Calculated properties

orthorhombic Hf2Sr3O7 [Ccce]; r²SCAN+rVV10; formation energy: -3.59 eV per atom
thortveitite (Sc2Si2O7); PBE0; calculated band gap: 7.17 eV
orthorhombic InMg2SbN4 [Pmn21]; Boltzmann equation in the hybrid HSE06; share of the lattice thermal conductivity that is tunnelling between modes at 300 K by the Boltzmann equation in HSE06: 0.22 %; ratio of the best direction's lattice thermal conductivity to the worst's at 300 K by the Boltzmann equation in HSE06: 1.61; lattice thermal conductivity in its worst direction at 300 K by the Boltzmann equation in HSE06: 39.02 W/(m K); mean width of the phonons, as a share of their frequency, at 300 K by the Boltzmann equation in HSE06: 0.42 %; mean lattice thermal conductivity at 300 K by the Boltzmann equation in HSE06: 50.51 W/(m K); mean lattice thermal conductivity in HSE06 at 300 K in grains of 20 nm: 6.63 W/(m K)
orthorhombic Y3CBi [Cmmm], (100) surface plane; r2SCAN; surface energy: 0.91 J/m²
cubic Os2TaTi [Fm-3m], wavelength: 633, thickness: 10; r²SCAN, from the optical spectrum; plasma energy of the free electrons: 4.84 eV
orthorhombic VTi3 [Cmcm]; r2SCAN; spin polarisation of the current, negative for the minority spin: 0.00 %; lowest plasma frequency of any direction: 2.72 eV; highest plasma frequency of any direction: 3.65 eV; resistivity times mean free path: 14.6 10⁻¹⁶ Ω m²; resistivity times mean free path, along the best axis: 10.4 10⁻¹⁶ Ω m²; resistivity times mean free path, along the worst axis: 19.5 10⁻¹⁶ Ω m²
zircon-type VYO4; r2SCAN; energy given off in reacting with ice: 0.00 eV per molecule; mass that the first step takes up from ice: 0.00 %
Bi2ScSe4Cl [C2/m]; derived from AMSET without the carriers' screening of phonons (r²SCAN's bands fitted to HSE06's, with spin-orbit coupling), and from the phonons' Boltzmann equation (r²SCAN+rVV10); peak figure of merit with electrons at 300 K for the calculated lattice: 0.0484
MgZn2Se3 [Imm2]; ensemble Monte Carlo (on r²SCAN's valleys corrected by HSE06); fall of the electrons' velocity between the field of its maximum and twice that field: 31 %; maximum drift velocity of electrons: 1.87 10⁷ cm/s; field at which electrons reach 90% of their maximum velocity: 34 kV/cm; electron mobility along the field by Monte Carlo: 640 cm²/(V s); field at the electrons' peak velocity: 43 kV/cm; mean energy of electrons at 100 kV/cm: 0.992 eV
rhombohedral MoYF6 [R-3], (01-12) surface plane; r²SCAN+U; ionization energy: 6.81 eV
monoclinic CdHg4As2I4 [P21]; r²SCAN+rVV10; bulk modulus: 28 GPa
Sc3Te2S2 [C2/m]; r2SCAN; root-mean-square Fermi velocity: 4.90 10⁵ m/s; plasma frequency along a: 2.16 eV; plasma frequency along b: 3.56 eV; plasma frequency along c: 2.38 eV
orthorhombic Gd3SbO7 [Cmcm], temperature: 300, mass of: Gd, mass: 88.9; Boltzmann equation in r²SCAN, with Gd's mass set to 88.9 (remark: without scattering by spins); mean lattice thermal conductivity at 300 K by the Boltzmann equation in r2SCAN, with one element's mass changed: 2.58 W/(m K); lattice thermal conductivity in its best direction at 300 K by the Boltzmann equation in r2SCAN, with one element's mass changed: 3.50 W/(m K); lattice thermal conductivity in its worst direction at 300 K by the Boltzmann equation in r2SCAN, with one element's mass changed: 2.00 W/(m K); ratio of the best direction's lattice thermal conductivity to the worst's at 300 K by the Boltzmann equation in r2SCAN, with one element's mass changed: 1.76; mean lattice thermal conductivity with one isotope of each element at 300 K by the Boltzmann equation in r2SCAN, with one element's mass changed: 2.58 W/(m K); lattice thermal conductivity along a at 300 K by the Boltzmann equation in r2SCAN, with one element's mass changed: 2.00 W/(m K)
tetragonal PdRe [P4/mmm]; r2SCAN; density: 16.68 g/cm³; energy above competing phases: 299 meV/atom; cohesive energy: 5.56 eV/atom; states at Fermi level: 1.05 per eV per atom
CoPdSn4 [P4/mmm], (100) surface; r2SCAN; surface energy: 0.77 J/m²
cubic Ni6MgPr12 [Im-3], (411) surface plane, no spin; r2SCAN; surface energy: 1.00 J/m²
hexagonal SnGaTi4 [P-6m2]; r2SCAN; calculated band gap: 0.00 eV
PrZrN2 [R-3m]; r2SCAN; spread of the superconducting gap over the Fermi surface in r2SCAN, with any correction for spin-orbit coupling: 39 %; London penetration depth without defects in r2SCAN, with any correction for spin-orbit coupling: 43 nm; coherence length without defects in r2SCAN, with any correction for spin-orbit coupling: 221 nm; product of λ and the phonons' mean square energy in r2SCAN, with any correction for spin-orbit coupling: 806 meV²; logarithmic mean energy of the phonons that couple: 29.7 meV
Cu5Zn2Ge [I4/mmm], (116) surface; r2SCAN; surface energy: 1.24 J/m²
orthorhombic NiCoPr4 [Pmc21]; r²SCAN, quasi-harmonic to first order; mean linear thermal expansion at 300 K by r2SCAN: 10.7 10⁻⁶/K; mean linear thermal expansion from 300 to 1000 K by r2SCAN: 11.0 10⁻⁶/K; mean Grüneisen parameter at 300 K by r2SCAN: 0.92; thermal pressure coefficient at 300 K by r2SCAN: 1.45 MPa/K
tetragonal ZnPd5P [P4/mmm]; r2SCAN; volume: 14.7 Å³ per atom
Ag2CdSiTe4 [I-42m]; strained cells' stresses (r²SCAN+rVV10); longitudinal modulus, as AMSET was given it: 66 GPa
high-temperature Ru2Ge3; r²SCAN, of the electrons alone, at long wavelengths; birefringence: 0.264; refractive index: 4.806
orthorhombic NbTi2O [Cmmm]; r2SCAN; volume: 13.7 Å³ per atom
orthorhombic Al2GaP3 [Imm2], temperature: 300, grain: 20; HSE06; lattice thermal conductivity in its best direction at 300 K by the Boltzmann equation in HSE06: 55.22 W/(m K); mean lattice thermal conductivity with one isotope of each element at 300 K by the Boltzmann equation in HSE06: 47.38 W/(m K); share of the heat-carrying phonons' scattering that is by four-phonon collisions at 300 K by the Boltzmann equation in HSE06: 5.3 %; free path beyond which half of the heat is carried at 300 K by the Boltzmann equation in HSE06: 342.8 nm; lattice thermal conductivity along a at 300 K by the Boltzmann equation in HSE06: 55.22 W/(m K); lattice thermal conductivity along b at 300 K by the Boltzmann equation in HSE06: 40.73 W/(m K)
monoclinic Ta3YO9 [P21/m]; HSE06; calculated least direct gap: 5.09 eV
YPdGa [Pnma]; r2SCAN; width of the hyperbolic range of photon energy: 0.00 eV; chroma C*: 12; lightness L*: 77; redness a*: 5; yellowness b*: 12; least plasma energy over polarisations: 3.07 eV
orthorhombic TiHf2N [Immm], (105) surface plane; r2SCAN; work function: 3.33 eV
BaCu2SnSe4 [Ama2]; r2SCAN; shear modulus: 22 GPa; Young's modulus: 55 GPa
orthorhombic SnGd2Se5 [Pbam]; r²SCAN+rVV10 (remark: the magnetic order is undecided); largest atomic moment: 7.01 μB; magnetisation: 0.00 T; lead of parallel spins over the best other order: -5 meV per magnetic atom
orthorhombic GaLiTeS [Pna21], temperature: 300, mass of: Li, mass: 107.9; Boltzmann equation in r²SCAN, with Li's mass set to 107.9; share of the lattice thermal conductivity that is tunnelling between modes at 300 K by the Boltzmann equation in r2SCAN, with one element's mass changed: 4.80 %; share of the heat-carrying phonons' scattering that is by four-phonon collisions at 300 K by the Boltzmann equation in r2SCAN, with one element's mass changed: 9.9 %; free path beyond which half of the heat is carried at 300 K by the Boltzmann equation in r2SCAN, with one element's mass changed: 99.6 nm; lattice thermal conductivity along a at 300 K by the Boltzmann equation in r2SCAN, with one element's mass changed: 2.09 W/(m K); lattice thermal conductivity along b at 300 K by the Boltzmann equation in r2SCAN, with one element's mass changed: 2.15 W/(m K); lattice thermal conductivity along c at 300 K by the Boltzmann equation in r2SCAN, with one element's mass changed: 2.52 W/(m K)
monoclinic Be2ZnTe3 [Cc]; r2SCAN; density: 5.27 g/cm³; energy above competing phases: 10 meV/atom; cohesive energy: 3.14 eV/atom